Calculations on HfCp(NMe2)3 adsorbed on Mo(110), with half a layer of O in threefold hollows (2×1) (coverage 0.89 per nm², intact) with r²SCAN+rVV10 (remark: at best metastable, as a reacted form is lower in r2SCAN+rVV10) yield a shortest bond from adsorbate N to surface Mo of 2.32 Å, a shortest bond from adsorbate Hf to surface O of 2.23 Å, a largest change in Hf-N bond length on adsorption of 0.291 Å, a largest change in Hf-C bond length on adsorption of 0.076 Å and a largest change in C-N bond length on adsorption of 0.034 Å. With vdW-DF2, we obtain for NH2 adsorbed at the bare (001) face of β-Mo2N (adsorbed as the whole molecule, 0.69 per square nanometre) (remark: the surface is metastable, as it has a lower form) a shortest bond from adsorbate N to surface Mo of 2.24 Å.